DFT results

Sc10BC (C2/m, no. 12) | r²SCAN (remark: doubtful: it includes the strain energy of another functional's geometry) | ΔH_mix relative to Sc5C (R-3m) and Sc5B (R-3m) 4.047 meV per atom